crystal	space group	functional	remark	net magnetization [Bohr magnetons per atom]
La$_{2}$NiSi	No. 11	r2SCAN meta-GGA	-	0.00
Hf2TaC3	P-3m1	r2SCAN meta-GGA	-	0.00
LiZr2Sn3SbO13	P21	HSE06 hybrid DFT	-	0.00
Mg$_{32}$TeSe$_{25}$S$_{6}$	No. 187	GGA-PBEsol	-	0.00
Li$_{4}$BeAl$_{6}$SiO$_{8}$N$_{4}$	No. 31	r²SCAN+rVV10	-	0.00
Ga$_{2}$Al$_{7}$As$_{9}$	No. 156	r²SCAN+rVV10	-	0.00
La3BiS6	P21/m	r2SCAN meta-GGA	-	0.00
FeCo$_{4}$Al$_{3}$	No. 123	r2SCAN meta-GGA	the magnetic order is undecided	0.68
CuTaO3	P-1	r2SCAN meta-GGA	-	0.00
ScAl$_{3}$SiC$_{4}$	No. 156	r2SCAN meta-GGA	-	0.00
Ba$_{2}$BeS$_{2}$F$_{2}$	No. 72	r²SCAN+rVV10	-	0.00
RbNiIO$_{6}$	No. 149	r²SCAN+U	-	0.00
Ir$_{3}$Si$_{7}$	No. 229	r2SCAN meta-GGA	-	0.00
Ru3Ge	P63/mmc	r2SCAN meta-GGA	-	0.52
PbSnP2S6	P21	r2SCAN meta-GGA	-	0.00
KNaLa$_{14}$Ge$_{7}$Te$_{8}$	No. 160	r2SCAN meta-GGA	-	0.00
Sc$_{6}$Nb$_{2}$C$_{7}$	No. 5	r2SCAN meta-GGA	-	0.00
Na$_{2}$Zn$_{2}$O$_{3}$	No. 96	r2SCAN meta-GGA	-	0.00
LiSr$_{4}$AsTe$_{2}$Se	No. 194	r²SCAN+rVV10	-	0.00
SrCa$_{3}$LuYHf$_{8}$Cu$_{3}$Te$_{6}$	No. 139	GGA-PBEsol	-	0.00
KNaBa$_{4}$C$_{12}$H$_{7}$	No. 156	r2SCAN meta-GGA	-	0.00
Pd$_{2}$Se$_{3}$	No. 59	r²SCAN+rVV10	-	0.00
Cs2Sr2TiTa2O10	Fmm2	r2SCAN meta-GGA	-	0.00
InAlO$_{2}$	No. 33	HSE06 hybrid DFT	-	0.00